| Crystal | Case | Method | Remark | ²H QCC (C_Q) [MHz] | ηQ |
|---|---|---|---|---|---|
| amorphous In-Zn-O with In:Zn = 1:5 | H atom (neighbours Zn at 1.72 Å (which has 3 O), Zn at 1.91 Å (4 O); nearest O at 2.48 and 2.59 Å) at interstitial H (charge -1; as H on metal; nearest metals Zn at 1.7 Å, Zn at 1.9 Å, Zn at 2.3 Å, Zn at 2.6 Å and Zn at 3.1 Å) | DFT-r2SCAN | such values missed their lab check, which had only other elements; a learned potential made the glass; usually not the lowest form at this charge | 0.048 | 0.11 |